Computed values

| crystal | space group | theory | V/N [Å^3/atom] |
|---|---|---|---|
| trigonal ScCrBr6 | P-31c | r2SCAN+U+rVV10 | 28 |